According to r2SCAN+rVV10, InCl3 (C2/m) (at 300 K) has a median speed of heat-carrying phonons along the lowest-κ direction of 1.1 km s⁻¹ and a median relaxation time τ of the heat carriers in the most thermally resistive direction of 17 ps.
According to HSE, the Cu 2p3/2 level in Cu3Ta7O19 (P6_3/m, no. 176) has a binding energy relative to the valence band maximum of 929.25 eV.
At the r²SCAN level, ScUS3 (Cmcm, no. 63) (600 K) shows a cubic-to-harmonic force ratio in percent at classical thermal displacements of 23, a four-phonon percentage of the total scattering rate of heat-carrying phonons of 15 and a coherence contribution to lattice thermal conductivity in percent of 9.
At the HSE06 + spin-orbit coupling level, electrons in C6H4Cu2N4S2 (P21/c) shows a Seebeck coefficient at 300 K and a carrier concentration of 1e+18 cm⁻³ of -722 μV K⁻¹, a Seebeck coefficient at 300 K and a carrier concentration of 1e+19 cm⁻³ of -524 μV K⁻¹, a Seebeck coefficient at 300 K and a carrier concentration of 1e+20 cm⁻³ of -325 μV K⁻¹ and a Seebeck coefficient at 300 K and a carrier concentration of 1e+21 cm⁻³ of -125 μV K⁻¹.
At the r²SCAN level, defect chalcopyrite zinc thiogallate (remark: signs depend on the cell's orientation) shows a Pockels tensor component r41 of -2.50 pm/V, a Pockels tensor component r63 of -2.44 pm/V, a Pockels tensor component r51 of 0.13 pm/V and a Pockels tensor component r13 of 0.12 pm/V.
At the r²SCAN level, Ca2TeO5 (C2/c, no. 15) (300 K) shows a phonon frequency at 50% of cumulative κ_lat (grain size 100 nm) of 90 cm^-1 and a phonon frequency at 90% of cumulative κ_lat (grain size 100 nm) of 313 cm^-1.
According to r²SCAN, GaAlAsP (R3m, no. 160) has an electronic dielectric constant of 8.96, an ionic dielectric constant of 2.10, a refraction index of 2.99, a birefringence of 0.011, a below-gap reflectance of 0.249 and an electronic polarisability of 15.0 Å³ per formula unit.
According to r²SCAN, Ti7NbN8 (Fm-3m, no. 225) has a maximum phonon energy of 78 meV.
At the r2SCAN+rVV10 level, Ba4TiSb4 (P42/nmc) shows a percent change in lattice parameter a per 1% change in volume of 0.32 and a percentage change in lattice constant c for a volume change of 1% of 0.36.
According to r²SCAN, BaPd(SeO3)2 (C2/c, no. 15) has a cell volume per atom of 17 Å³/atom.
At the HSE06 + spin-orbit coupling level, holes in the valence band of B1 lead telluride shows a Seebeck coefficient at 600 K and a carrier concentration of 1e+18 cm⁻³ of 80 μV K⁻¹, a Seebeck coefficient at 600 K and a carrier concentration of 1e+19 cm⁻³ of 316 μV K⁻¹, a Seebeck coefficient at 600 K and a carrier concentration of 1e+20 cm⁻³ of 222 μV K⁻¹ and a Seebeck coefficient at 600 K and a carrier concentration of 1e+21 cm⁻³ of 96 μV K⁻¹.
According to r2SCAN+rVV10 and r2SCAN, BaTeS3 (Pnma, no. 62) has an effective LO phonon energy ħω_LO of 21 meV.
At the r2SCAN and HSE06 level, CuMg2(PO4)2 (P-1, no. 2) shows a frequency of the highest polar LO mode of 1203 cm^-1.
At the r²SCAN level, M-fergusonite dysprosium tantalate (remark: 4f levels left out) shows an energy above the ground-state hull of 0.0 meV/atom, a density ρ of 9.23 g/cm^3 and a DFT+SOC formation energy of -3.565 eV/atom.
At the r²SCAN level, C15 Au2Bi shows an electrical resistivity at 300 K of 65 uOhm cm.
According to r²SCAN, Y3CrS6 (Pnnm, no. 58) (300 K) has a median mean free path of heat carriers of 19 nm, a median v_g (heat carriers) of 2.8 km s⁻¹ and a median lifetime of heat-carrying phonons of 6.4 ps.
At the HSE level, ZnIn2Te2S2 (P1, no. 1) shows an electronic dielectric constant of 6.88, a refraction index of 2.62, a birefringence of 0.153, a below-gap reflectance of 0.201 and an electronic polarisability of 31.5 Å³ per formula unit.
At the PBEsol + spin-orbit coupling level, YAu2Si2 (I4/mmm, no. 139) shows a resistivity temperature coefficient α at 300 K of 0.36 % per K, a specific electrical resistance at 77 K of 3.5 uOhm cm, a resistivity of a 8 nm nanowire along the most favorable of the three axes at 300 K of 35 uOhm cm, a current-weighted carrier mean free path ℓ (300 K) of 9.5 nm, a Drude scattering time τ at 300 K of 11 fs and a κ_el at 300 K from the Wiedemann–Franz relation of 39 W/m-K.
At the PBEsol + spin-orbit coupling level, WMo3 (R-3m) shows a resistivity temperature coefficient α at 300 K of 0.38 % per K, a specific electrical resistance at 77 K of 0.63 uOhm cm, a resistivity of a 8 nm nanowire along the most favorable of the three axes at 300 K of 11 uOhm cm, a current-weighted carrier mean free path ℓ (300 K) of 14 nm, a Drude scattering time τ at 300 K of 13 fs and a κ_el at 300 K from the Wiedemann–Franz relation of 130 W/m-K.
According to r2SCAN+U, NiAl2GeO6 (R3, no. 146) (remark: without LO-TO splitting) has a highest-frequency Γ mode without LO–TO splitting of 737 cm^-1.
At the HSE level, CdSbS2Cl (Pnma) shows an electronic dielectric constant of 6.76, a refraction index of 2.60, a birefringence of 0.498, a below-gap reflectance of 0.197 and an electronic polarisability of 18.8 Å³ per formula unit.
According to HSE06 + spin-orbit coupling, electron transport in alpha-sodium metavanadate (remark: The electrons are so heavy that they may hop rather than move in bands, which the calculation assumes) has a Seebeck coefficient at 300 K and a carrier concentration of 1e+18 cm⁻³ of -854 μV K⁻¹, a Seebeck coefficient at 300 K and a carrier concentration of 1e+19 cm⁻³ of -656 μV K⁻¹, a Seebeck coefficient at 300 K and a carrier concentration of 1e+20 cm⁻³ of -458 μV K⁻¹ and a Seebeck coefficient at 300 K and a carrier concentration of 1e+21 cm⁻³ of -260 μV K⁻¹.
According to HSE06 + spin-orbit coupling, BaAu2SnS4 (I222) has a Seebeck coefficient S of the undoped material at 900 K of -37 μV K⁻¹.
According to r²SCAN, wurtz-kesterite Li2ZnSnS4 (remark: signs depend on the cell's orientation) has a Pockels tensor component r51 of 0.35 pm/V, a Pockels tensor component r23 of -0.32 pm/V, a Pockels tensor component r13 of 0.21 pm/V and a Pockels tensor component r33 of 0.05 pm/V.